hybrid DFT (HSE06) run on Al2Se2Te (I4_1md) finished: calculated width of the largest electronic gap close to E_F = 3.331 eV, calculated HOMO-LUMO energy gap ΔE_HL = 3.331 eV
DFT (PBEsol) run on Pb2SnS2Te (P3m1), neutral Sn-on-Pb antisite (site 2 of 4), 36-atom cell (remark: doubtful: the cells may differ in a second way, such as a distortion that only some of them made, so their differences needn't come from the stated change) finished: calculated width of the largest electronic gap close to E_F = 0.297 eV